First-principles data

Task: estimate the r²SCAN with HSE06 band edges + a polaron self-interaction correction result for Sr on In's site in InAl7N8 (space group Cm) (an ordered alloy) (remark: the host's gap may be too narrow; this method missed its lab check).
Answer: acceptor ionization energy (-/0) 1.81 eV and transition level ε(-/0) measured down from the CBM 2.72 eV

Q: What does G0W0@r²SCAN + r²SCAN relaxation energies give for the point defect Agᵢ in ordered Ga₀.₁₂₅Al₀.₈₇₅N (space group Cm) (ordered alloy) (remark: a lower state may be missing; less sure for a partly filled d or f shell; the host's gap may be too narrow; not converged with the cell's size; not checked against measurements)?
A: The transition level ε(-/+) measured from the VBM is 4.71 eV.

Task: estimate the HSE06 result for the point defect Ti_Al in wurtzite AlN (net magnetization 0 μB (q = +1), 1 μB (q = 0)).
Answer: transition level ε(0/+) measured from the VBM 3.55 eV and donor ionization energy (0/+) 2.04 eV

Task: estimate the r2SCAN result for the (Siᵢ–Bi_Si) defect complex in diamond cubic Si (space group Fd-3m) (net spin moment: 0 μB for charge +1, 1 μB for charge 0, metastable defect configuration for charge 0) (remark: this method missed its lab check).
Answer: transition level ε(0/+) measured from the VBM 0.63 eV and donor ionization energy (0/+) 0.14 eV

Q: What does G0W0@r²SCAN + r²SCAN relaxation energies give for the point defect Ptᵢ in ordered In₀.₂₅Al₀.₇₅P (space group P-43m) (ordered alloy) (remark: a lower state may be missing; spin-orbit coupling matters here, and is left out; less sure for a partly filled d or f shell; a charge may not be stable; the host's gap may be too narrow; not converged with the cell's size; not checked against measurements)?
A: The transition level ε(+/2+) measured from the VBM is 0.24 eV.

Q: What does DD-RSH-CAM give for the point defect Rh_Ti in cubic SrTiO₃ (space group Pm-3m) (remark: less sure for a partly filled d or f shell; a charge may not be stable; the carriers may be the host's own)?
A: The transition level ε(2+/3+) measured from the VBM is 0.70 eV and the transition level ε(2+/3+) measured down from the CBM is 3.57 eV.

Task: estimate the HSE06 result for the point defect Bi_Mg in ordered Mg₀.₅Zn₀.₅Se (space group P-4m2) (ordered alloy) (remark: spin-orbit coupling matters here, and is left out; a lower state may be missing; the host's gap may be too narrow).
Answer: transition level ε(0/+) measured from the VBM 2.32 eV and donor ionization energy (0/+) 0.62 eV

Task: estimate the HSE06 result for the point defect Taᵢ in ordered AlSb₀.₅As₀.₅ (space group P-4m2) (ordered alloy) (remark: a lower state may be missing; spin-orbit coupling matters here, and is left out; less sure for a partly filled d or f shell; this method missed its lab check).
Answer: transition level ε(+/2+) measured from the VBM 0.75 eV, transition level ε(+/2+) measured down from the CBM 0.59 eV, transition level ε(0/+) measured from the VBM 1.18 eV and donor ionization energy (0/+) 0.16 eV

Task: estimate the HISS result for the (Va_C–Si_C) defect complex in 4H-SiC (space group P6₃mc) (hexagonal and quasi-cubic C sites, net spin 1 μB at charge +1 and 0 μB at charge 0, metastable configuration at charge +1) (remark: this method missed its lab check).
Answer: transition level ε(0/+) measured from the VBM 1.58 eV and donor ionization energy (0/+) 2.10 eV

Task: estimate the rev-vdW-DF2 result for Mo-substitutional Pt in freestanding ML 2H-MoS₂ (remark: such values missed their lab check).
Answer: acceptor ionization energy (-/0) 1.35 eV and transition level ε(-/0) measured down from the CBM 0.38 eV

Q: What does G0W0@r²SCAN + r²SCAN+rVV10 relaxation energies give for the point defect Na_Mo in hexagonal MoTe₂ (remark: a charge may not be stable; not converged with the cell's size; not checked against measurements)?
A: The transition level ε(0/+) measured from the VBM is 0.00 eV.

Q: What does HSE06 give for the point defect Se_O in baddeleyite (ZrO₂) (O sublattice position coordinated by 3 Zr atoms, mean separation 2.09 Å, total spin magnetization 0 μB (charge state +8), 1 μB (charge state +7)) (remark: it has rearranged away from the named sites; one charge is never the lowest (negative U); an unsure charge correction)?
A: The transition level ε(7+/8+) measured from the VBM is 1.20 eV and the transition level ε(7+/8+) measured down from the CBM is 4.09 eV.

Q: What does G0W0@r²SCAN + r²SCAN relaxation energies give for interstitial Pd in MgZn7Se8 (space group F-43m) (an ordered alloy) (remark: a lower state may be missing; less sure for a partly filled d or f shell; the host's gap may be too narrow; not converged with the cell's size; not checked against measurements)?
A: The transition level ε(0/+) measured from the VBM is 0.87 eV.

Q: What does DD-r²SCAN give for the point defect Sc_Zn in zinc blende ZnS (most favourable atomic arrangement for each defect charge) (remark: not checked against measurements)?
A: The transition level ε(0/+) measured from the VBM is 3.25 eV, the pressure coefficient of the energy separation from the VBM up to the (+1/0) level is -6 meV/GPa and the rate of change with pressure of E_C − E_T for the (+1/0) level is 67 meV/GPa.
Experiment gives ZnS (phase not stated) a defect level below the conduction band of 0.35 eV (for Sc, donor, on Zn site).

Task: estimate the DD-RSH-CAM result for Pd on Ga's site in zinc-blende GaP (space group F-43m) (remark: less sure for a partly filled d or f shell).
Answer: transition level ε(0/+) measured from the VBM 0.44 eV, donor ionization energy (0/+) 1.87 eV, acceptor ionization energy (-/0) 0.68 eV, transition level ε(-/0) measured down from the CBM 1.63 eV, transition level ε(2-/-) measured from the VBM 1.57 eV and transition level ε(2-/-) measured down from the CBM 0.74 eV

Q: What does DD-RSH-CAM give for the point defect Pt_Si in hafnon (HfSiO₄) (remark: spin-orbit coupling matters here, and is left out; less sure for a partly filled d or f shell; a charge may not be stable)?
A: The transition level ε(3-/2-) measured from the VBM is 6.30 eV, the transition level ε(3-/2-) measured down from the CBM is 2.59 eV, the transition level ε(4-/3-) measured from the VBM is 6.46 eV and the transition level ε(4-/3-) measured down from the CBM is 2.43 eV.